At the HSE06 level, aluminum-site iridium in AlN (charge +1, spin 1/2, about C1 symmetry, nucleus: Al with 4 N at 1.87 to 1.92 Å, 3.17 Å from the atom with the most spin) (remark: the isotropic part lacks core polarization) shows a principal ²⁷Al hyperfine coupling of smallest magnitude of 17.8 MHz, an intermediate-magnitude principal component of A(²⁷Al) of 18.1 MHz and a largest-magnitude principal value of the ²⁷Al hyperfine tensor of 21.7 MHz.

According to rev-vdW-DF2 on r2SCAN+rVV10 geometries, one B atom on free-standing monolayer 1H-WSe₂ with two Se vacancies, one in each face and as close as they can be (remark: r2SCAN+rVV10 missed the one such barrier measured; bonds of the sheet break open; only between two bound sites, not for getting free; leaving the opening costs more; partly strain, at r2SCAN+rVV10's lattice constant) has an E_a for sheet penetration from the landing site of 0.51 eV.

According to r2SCAN with half a core hole, an O atom (of a hydroxyl; neighbours In at 2.27 Å (which has 5 O), In at 2.28 Å (5 O), In at 2.29 Å (6 O); H at 0.967 Å; 0.97 Å from the defect) at interstitial H (charge +1; as a hydroxyl; nearest metals In at 2.5 Å, Ga at 2.6 Å, In at 2.7 Å, In at 2.7 Å and In at 2.7 Å) in amorphous In-Ga-Zn-O (In:Ga:Zn = 3:1:1) (remark: such values missed their lab check; a learned potential made the glass) has a ΔE_onset (O K-edge XAS, relative to the same atom without the defect) of 2.55 eV and an E_centroid(with defect) − E_centroid(without defect) for the same atom's O K-edge absorption of 1.46 eV.

According to r2SCAN on HSE06 geometries, a defect pair of lanthanum-site aluminum and an oxygen vacancy in hexagonal La₂O₃ (#164) (charge -2, spin 1, on the O site with 4 La at a mean 2.39 Å, about C1 symmetry, nucleus: La with 7 O at 2.32 to 2.78 Å, 3.84 Å from the atom with the most spin) (remark: the ground state is unsure; probably depends on the cell's size) has a spin density integrated over the atom's Voronoi cell of 0.013 electrons.

At the HSE06 ΔSCF on r2SCAN geometries level, a defect pair of a phosphorus-on-indium antisite defect and a phosphorus-on-indium antisite defect in InP (charge -2, atom: In with 4 P at 2.51 to 2.60 Å, 4.1 Å from the defect) (remark: such values missed their lab check, which had only other elements; one k-point can split like atoms by about 0.3 eV) shows a ΔBE(In 3d) vs. defect-free bulk of -0.63 eV.

According to r2SCAN on HSE06 geometries, a defect pair of hafnium-site yttrium and hydrogen in an interstitial position in HfSiO₄ (#141) (charge +1, spin 1/2, about C1 symmetry, nucleus: O with 1 Si at 1.68 Å, 1 Hf at 2.18 Å and 1 Y at 2.63 Å, with the most spin) (remark: in a test radical the isotropic part was over 25% off the all-electron value) has an isotropic part of the ¹⁷O hyperfine tensor of -66.3 MHz and an anisotropic ¹⁷O hyperfine coupling constant b (A∥ = a + 2b) of -70.9 MHz.

According to PBEsol, the band of the scissor of SiH2 bonded to two Ge (one mode per cell) at the reacting site before the step SiH2* → Si* + H2(g) (bridging the two atoms of one dimer (Ge and Ge)) on otherwise H-covered Si(001) (2 × 1), top layer Ge (2.4 nm² cell) (remark: not checked against measurements) has a per-cell infrared absorption intensity for light polarized normal to the surface of 54 km/mol.

At the BEEF-vdW on rescaled rev-vdW-DF2 geometries level, inward transport of hydrogen atoms at the (10-11)-oriented ruthenium surface (the most weakly bound atom of an adsorbed layer of 15.1 H atoms/nm² (10 per cell), with the others left on the surface, from its most stable site up to 2.15 Å deep to that 2.15 to 4.3 Å deep) (remark: not checked against measurements; not the effective barrier, as the route passes a lower minimum that would trap the atom) shows an energy of the saddle point relative to the starting site, without zero-point energy of 0.49 eV.

According to RPBE on rescaled r2SCAN geometries, a free-standing 1.3 nm thick (110) film of Al3Sc (Pm-3m) (9 atomic layers, both faces Al-terminated, with 4.2 H atoms/nm² adsorbed in an ordered layer on the top face, 300 K, current along [1-10]) (remark: not checked against measurements) has a width-normalized ballistic conductance at ΔE_F = -0.2 eV of 7.50 G₀/nm, a width-normalized ballistic conductance at ΔE_F = -0.1 eV of 7.98 G₀/nm, a width-normalized ballistic conductance at ΔE_F = +0.1 eV of 7.63 G₀/nm and a width-normalized ballistic conductance at ΔE_F = +0.2 eV of 7.58 G₀/nm.

According to r2SCAN on HSE06 geometries, a defect pair of oxygen-site carbon and aluminum-site zirconium in sapphire (Al₂O₃) (charge 0, spin 1/2, about C1 symmetry, nucleus: O with 3 Al at 1.84 to 1.98 Å and 1 Zr at 2.08 Å, 4.05 Å from the atom with the most spin) (remark: in a test radical the isotropic part was over 25% off the all-electron value) has an isotropic part of the ¹⁷O hyperfine tensor of -19.1 MHz and an anisotropic ¹⁷O hyperfine coupling constant b (A∥ = a + 2b) of -5.57 MHz.

According to RPBE on rescaled rev-vdW-DF2 geometries, Cu(110) with subsurface interstitial B (1.8 B atoms/nm², most stable site 2.15 to 4.3 Å deep) (remark: the same calculation in rev-vdW-DF2 missed its lab check on pure metals) has an absorption energy of B relative to BH₃(g) − 3/2 H₂(g) (negative = exothermic) of 0.74 eV and an energy relative to adsorbed B of 0.37 eV.

At the HSE06 ΔSCF on r2SCAN geometries level, a defect pair of titanium-site magnesium and hydrogen in an interstitial position in rutile TiO₂ (charge -1, atom: O with 1 H at 0.98 Å, 1 Mg at 2.07 Å and 2 Ti at 2.09 Å, 1.0 Å from the defect) (remark: such values missed their lab check) shows a ΔBE(O 1s) vs. defect-free bulk of 1.52 eV.

At the r2SCAN ΔSCF on r2SCAN+rVV10 geometries level, a Cl atom (in Cl4Ta; bonded to Ta, and to Ru of the surface) of reacted TaCl5 (split into Cl4Ta (on Al and Ru) and Cl (on Al and Ru)) on bare (110) face of RuAl (coverage 1.00 per nm²) (remark: not checked against measurements; other products may be lower) shows a ΔE_B(Cl 2p3/2) + Φ(adsorbate-free surface), relative to the average over 5 Cl bonded to Ta in gaseous TaCl₅ of -2.43 eV, an initial-state part of the Cl 2p3/2 shift (relative to Cl bonded to Ta in gaseous TaCl5, a mean over 5 such atoms, after adding the adsorbate-free surface's work function) of 0.00 eV and a final-state (screening) part of the Cl 2p3/2 shift (relative to Cl bonded to Ta in gaseous TaCl5, a mean over 5 such atoms, after adding the adsorbate-free surface's work function) of -2.43 eV.

At the r2SCAN+rVV10 level, the reaction As-Se + H2 → As-H + H-Se of one molecule with one As-Se bond in As₂Se₃ in non-crystalline form (lowest found in a search over such bonds) (remark: barely checked against measurements; a learned potential made the glass; probably about 0.2 eV too low, to judge by coupled cluster on molecules) shows a barrier height ΔE‡ relative to the infinitely separated molecule and glass of 1.10 eV.

According to HSE06 (partly with r2SCAN force constants) + T-matrix and Boltzmann transport, As on O's site in monoclinic HfO2 (P21/c) (threefold O site, charge +5, As relaxed off the site, like an interstitial beside a vacancy, no free-carrier scattering, 1e20 defects/cm³, averaged over directions) (remark: the same calculation in r2SCAN missed its lab check on dopants that give free carriers; the defect's scattering is probably a little low; the host's anharmonic force constants fit less well than usual) has a LTC at 300 K with the defect modelled solely by changes in interatomic force constants of 8.63 W m-1 K-1.

At the r²SCAN level, vanadium-site rhodium in VN (#187) (rich limits set by the pure elements or spontaneous vacancies, ignoring other compounds) (remark: not checked against measurements) shows a heat of solution of bulk rhodium at the V-rich limit of 4.71 eV and a heat of solution of bulk rhodium at the N-rich limit of 2.00 eV.

At the r2SCAN+rVV10 level, the etch reaction ZrF4(s) + 2 Hacnac(g) → ZrF2(acnac)2(g) + 2 HF(g) (acnac = 4-iminopent-2-en-2-olate) of solid ZrF₄ (C2/c) shows a ΔE_rxn per atom removed (overall reaction) of 2.51 eV.

At the HSE06 on r2SCAN geometries level, an In atom (bonded to 5 O at 2.06 to 2.24 Å) in amorphous In-Zn oxide (In:Zn = 1:1) (defect-free, quenched sample 7) (remark: such values missed their lab check, which had only other elements; a learned potential made the glass) shows a C_Q(¹¹⁵In) of 247 MHz.

According to PBE0-D3(BJ)/SMD//B3LYP-D4, hydrolytic cleavage of the germanium–silicon bond of the SiGe model compound GeH(OH)₂-SiH₃ by H₃O⁺ in aqueous acid (3 further explicit waters, etchant at 1 mol/L, dissociative path) (remark: this method missed its lab check; the change with temperature is unreliable; probably too high, as the hydronium must stay beside the bond; ωB97M-V's barriers for Ge and SiGe are far above those from measured etch rates) has a log10 of the pseudo-first-order Eyring rate constant per bond in s⁻¹ at 80 °C and 1 mol/L etchant of -18.0 and a log10 of the pseudo-first-order Eyring rate constant per bond in s⁻¹ at 160 °C and 1 mol/L etchant of -14.1.

According to r2SCAN+rVV10, one N2 molecule in Sc₂O₃ in non-crystalline form (at one cell's bottleneck, in a ring of 5 Sc and 5 O atoms, centred 1.63 Å from the nearest atom of the undisturbed glass, closest contact N to O 2.22 Å) (remark: not checked against measurements; a learned potential made the glass; bonds of the glass change; for the intact gas, which may also react with the glass; a lower path may be missing) has an E_a for permeation (highest transition state on the easiest route through the glass vs. the free gas) of 4.59 eV, an activation energy for diffusion, from the most stable site to the top of the easiest path through the glass of 2.79 eV and a ΔZPE (permeation barrier) of 0.06 eV.

At the HSE06 level, a V_O–N complex near the o-Hf₀.₅Zr₀.₅O₂(100)/a-SiO₂ interface (0.3 Å into the orthorhombic Hf0.5Zr0.5O2 from interface 1) (remark: one site in one model; a metastable level; the passivant doesn't stay bonded at the defect; includes a wider rearrangement of the stack; its depth differs with its charge; this method missed its lab check) shows an ε(+5/+4) above the valence band of orthorhombic-phase Hf₀.₅Zr₀.₅O₂ of 2.17 eV.

At the r²SCAN level, interstitial Cr in wurtzite BeO (P63mc) (remark: the guest may have taken a host atom's site; this charge state isn't settled; may be far off, from a poor partition) shows a Q_Bader(Cr), q = -1 of -0.38 e.

According to rev-vdW-DF2, the decomposition of Al(CH₃)₂Cl* to Al(CH₃)₂* + Cl* over aluminum-terminated Al₃Ti(110) with preadsorbed bromine (8.6 atoms/nm²) (1.4 nm² cell) (remark: this method missed its lab check on clean surfaces' barriers; the layer has a lower arrangement that the search missed; the surface itself rearranges; counts from the reactant's rearranged layer; the top may be too high, as its layer is in a higher form than the reactant's; may include a further rebuilding of the surface) has a transition-state energy relative to the gas-phase reactant of 1.10 eV.

According to optB86b-vdW on r2SCAN geometries, germanium impurity atoms dissolved in RuSi (#221) (rich limits set by the pure elements or spontaneous vacancies, ignoring other compounds) (remark: the same calculation in r2SCAN missed its lab check; may not be converged with the cell's size; this route is in doubt) has an equilibrium activation energy Q for diffusion via Ru vacancies in the Ru-rich limit, measured from its lowest-energy site of 7.77 eV and an activation energy for Ru-vacancy-mediated diffusion at equilibrium under Si-rich conditions, referenced to the most stable site of 5.96 eV.

According to HSE06 at r2SCAN's lattice, Si on Y's site next to interstitial H in cubic Y2O3 (Ia-3) (charge +2, C1 symmetry, local vibrational mode: the highest of 7, mainly a stretch of O-H) (remark: rough, as the stretch pulls hard on its neighbours) has a ν_harm of 3387 cm⁻¹.

According to r²SCAN, a Zn atom (bonded to 4 O; 3.49 Å from the defect) at an O vacancy holding one H (charge -1; as H on metal; the missing O was bonded to 2 Ga and 1 Zn; nearest metals Ga at 1.2 Å, Ga at 1.7 Å, Zn at 2.7 Å, Ga at 3.5 Å and Zn at 3.6 Å) in gallium zinc oxide (amorphous, 1 Ga per 1 Zn) (remark: not checked against measurements; a learned potential made the glass; metals trap two of the electrons; without the cell's charged background, about 0.2 eV higher per unit of positive charge; with the core hole its sign may differ) has an initial-state ΔBE(Zn 1s) vs. the Zn mean in the defect-free film of -0.06 eV and a Zn 1s binding energy shift without final-state effects, relative to the same atom in the absence of the defect of 0.06 eV.

According to rev-vdW-DF2, Mo((CH₃)₃CN)2(N(CH₃)₂)2* → Mo(CH₃C(CH₂)(CH₃)N)((CH₃)₃CN)(N(CH₃)₂)2* + H* on Mo(321) at an Si precoverage of 5.4 nm⁻² (1.67 nm² cell) has a length of the breaking C-H bond in the transition state of 1.55 Å, a magnitude of the imaginary vibrational wavenumber at the saddle point, slab kept rigid of 993 cm⁻¹, a q_Bader(ads) at the TS of -1.04 e and a ZPE correction to E_a,fwd of -0.21 eV.

According to r2SCAN+rVV10, restructured clean m-ZrO₂(001) after adsorption of 5.6 HBr molecules per nm² (1.07 nm² cell) (remark: a rebuilt layer, which a real surface needn't reach) has a mean atoms-in-molecules (AIM) charge by Bader partitioning for added H with O coordination number 1 of 0.62 e and a mean H-O bond distance for added H coordinated to 1 O of 0.971 Å.

According to r²SCAN, an O atom (bonded to 1 In and 2 Ga; 2.36 Å from the defect) at an O vacancy holding one H (charge +1; as H on metal; the missing O was bonded to 2 In and 2 Ga; nearest metals Ga at 1.6 Å, In at 2.2 Å, In at 2.3 Å, Ga at 2.6 Å and Ga at 3.6 Å) in indium gallium oxide (amorphous, 1 In per 1 Ga) (remark: not checked against measurements; a learned potential made the glass; without the cell's charged background, about 0.2 eV higher per unit of positive charge; with the core hole its sign may differ) has an initial-state ΔBE(O 1s) vs. the O mean in the defect-free film of 0.60 eV and an O 1s binding energy shift without final-state effects, relative to the same atom in the absence of the defect of 0.52 eV.

At the harmonic transition-state theory on rev-vdW-DF2 level, the reaction RhCp(CO)2* → Rh(CO)2* + (Cp)* on Rh(111) precovered with 7.6 CO per nm² (1.57 nm² cell) (remark: this method missed its lab check on clean surfaces' barriers; DFT didn't follow the whole path; may be too fast, as any rise to the separated fragments isn't counted) shows a log10 of the forward rate constant in s⁻¹ at 200 °C of -2.7, a log10 of the forward rate constant in s⁻¹ at 300 °C of -0.1, a log10 of the forward rate constant in s⁻¹ at 400 °C of 1.8 and a log10 of the reactive sticking probability at 300 °C, assuming no blocking by the layer of 0.0.

At the RPBE//rev-vdW-DF2 level, Ir(acac)3 adsorbed on Ir(211) precovered with 5.5 CH3 per nm² (1.82 nm² cell, acac: acetylacetonate) (remark: the same calculation in rev-vdW-DF2 missed its lab check on clean surfaces) shows an adsorption energy (negative values indicate binding) of 3.09 eV and a ΔE_ads relative to the clean surface (positive = weaker adsorption) of 3.43 eV.

At the r²SCAN level, I migration by the interstitial mechanism in TaN (P-6m2) (at rest I takes a site of N and pushes that atom out, at the highest saddle for diffusion within the (001) plane, I next to 4 N and 4 Ta, host N/Ta displaced off the lattice sites) shows a shortest iodine-nitrogen distance of 2.19 Å, a shortest iodine-tantalum distance of 2.38 Å, an I offset from the closest perfect-lattice N position (a vacancy) of 1.11 Å and an off-centre distance of I from the nearest Ta vacancy site of 1.2 Å.